Relaxed structures from a DFT study of the reaction Si2H6* → 2 SiH3* on Rh(211) precovered with 1.7 hfac per nm²

They can include metastable forms and reference structures, such as a clean host or a free molecule. Learned potentials proposed many of the starting structures, and made any amorphous part.

A slab (C15F18H3O6Rh120), relaxed in rev-vdW-DF2 with the first 60 atoms held:
162
Lattice="13.4753 0 0 -2.6951 13.2031 0 0 0 27.5" pbc="T T F"
Rh 6.738 0 6
Rh -0.27 1.32 6
Rh 6.199 2.641 6
Rh -0.808 3.961 6
Rh 5.66 5.281 6
Rh -1.347 6.601 6
Rh 5.121 7.922 6
Rh -1.887 9.242 6
Rh 4.582 10.562 6
Rh -2.426 11.883 6
Rh 2.156 0.44 6.778
Rh 8.624 1.76 6.778
Rh 1.617 3.081 6.778
Rh 8.085 4.401 6.778
Rh 1.078 5.721 6.778
Rh 7.546 7.042 6.778
Rh 0.539 8.362 6.778
Rh 7.007 9.682 6.778
Rh 0 11.002 6.778
Rh 6.468 12.323 6.778
Rh 11.05 0.88 7.556
Rh 4.043 2.2 7.556
Rh 10.511 3.521 7.556
Rh 3.504 4.841 7.556
Rh 9.972 6.161 7.556
Rh 2.965 7.482 7.556
Rh 9.433 8.802 7.556
Rh 2.426 10.122 7.556
Rh 8.894 11.443 7.556
Rh 1.887 12.763 7.556
Rh 0 0 8.334
Rh 6.468 1.32 8.334
Rh -0.539 2.641 8.334
Rh 5.929 3.961 8.334
Rh -1.078 5.281 8.334
Rh 5.39 6.601 8.334
Rh -1.617 7.922 8.334
Rh 4.851 9.242 8.334
Rh -2.156 10.562 8.334
Rh 4.312 11.883 8.334
Rh 8.894 0.44 9.112
Rh 1.887 1.76 9.112
Rh 8.355 3.081 9.112
Rh 1.347 4.401 9.112
Rh 7.816 5.721 9.112
Rh 0.808 7.042 9.112
Rh 7.277 8.362 9.112
Rh 0.27 9.682 9.112
Rh 6.738 11.002 9.112
Rh -0.269 12.323 9.112
Rh 4.312 0.88 9.89
Rh 10.78 2.2 9.89
Rh 3.773 3.521 9.89
Rh 10.241 4.841 9.89
Rh 3.234 6.161 9.89
Rh 9.702 7.482 9.89
Rh 2.695 8.802 9.89
Rh 9.163 10.122 9.89
Rh 2.156 11.443 9.89
Rh 8.624 12.763 9.89
Rh 5.105 7.917 10.646
Rh 11.568 9.247 10.646
Rh 4.564 10.559 10.648
Rh 6.717 0 10.655
Rh 13.193 1.311 10.661
Rh 6.186 2.635 10.654
Rh 12.641 3.955 10.655
Rh 5.64 5.27 10.652
Rh 12.111 6.596 10.651
Rh 11.027 11.89 10.667
Rh 2.124 0.432 11.403
Rh 8.606 1.762 11.391
Rh 1.586 3.078 11.396
Rh 8.056 4.397 11.422
Rh 1.055 5.711 11.393
Rh 7.515 7.021 11.419
Rh 0.51 8.358 11.395
Rh 6.991 9.674 11.389
Rh -0.037 11.013 11.435
Rh 6.442 12.318 11.395
Rh 11.063 0.892 12.172
Rh 4.029 2.201 12.18
Rh 10.511 3.531 12.226
Rh 3.505 4.857 12.212
Rh 9.965 6.15 12.195
Rh 2.963 7.487 12.176
Rh 9.432 8.787 12.194
Rh 2.431 10.111 12.197
Rh 8.906 11.44 12.183
Rh 1.899 12.74 12.203
Rh 6.435 1.316 13.05
Rh -0.535 2.659 12.99
Rh 5.927 3.957 13.015
Rh -1.071 5.283 13.029
Rh 5.386 6.604 13.009
Rh 11.856 7.915 13.014
Rh 4.857 9.236 13.006
Rh 11.313 10.562 13.017
Rh 4.327 11.876 13.016
Rh 0.009 0.004 13.258
Rh 8.843 0.43 13.69
Rh 1.857 1.798 13.744
Rh 8.343 3.033 13.684
Rh 1.361 4.414 13.7
Rh 0.77 7.025 13.682
Rh 7.264 8.378 13.684
Rh 0.231 9.656 13.683
Rh 6.709 10.991 13.692
Rh -0.23 12.264 13.723
Rh 7.788 5.723 13.764
Rh 4.258 0.862 14.437
Rh 3.764 3.523 14.428
Rh 9.69 7.507 14.446
Rh 9.101 10.122 14.416
Rh 2.204 11.41 14.45
Rh 8.512 12.756 14.431
Rh 10.73 2.163 14.454
Rh 10.199 4.837 14.51
Rh 3.198 6.166 14.482
Rh 2.642 8.762 14.46
C 0.225 0.138 15.444
O 2.594 0.059 15.63
C 1.51 0.931 15.614
H -2.248 12.298 15.716
O 7.292 5.408 15.824
C 12.348 0.503 15.966
O 11.935 1.779 15.992
O 3.62 6.86 16.317
C 3.432 8.178 16.334
C 10.262 5.899 16.448
O 9.738 7.112 16.401
C 8.042 4.653 16.49
C 9.482 4.671 16.548
F -0.999 6.795 16.533
F 5.805 8.371 16.479
O 2.017 11.09 16.485
C 2.055 8.66 16.552
F 4.675 10.237 16.597
F 0.796 2.941 16.738
C 1.652 1.91 16.793
F 2.919 2.445 16.841
H 1.372 7.849 16.824
C 4.65 8.923 16.91
F -0.796 9.978 16.88
C 1.579 9.97 16.88
F 12.247 4.673 17.02
F 6.026 3.511 17.105
H 9.949 3.844 17.092
C 11.652 5.88 17.103
F 7.894 2.38 17.218
F 9.571 11.647 17.236
C 9.177 12.952 17.233
F 7.823 12.97 17.325
C 7.333 3.604 17.387
C 0.28 10.048 17.722
F 1.472 1.269 17.968
F 4.632 8.827 18.262
F 12.355 0.316 18.355
F 11.546 6.199 18.414
F 0.204 11.201 18.394
F 0.177 9.027 18.597
F 7.47 3.945 18.688
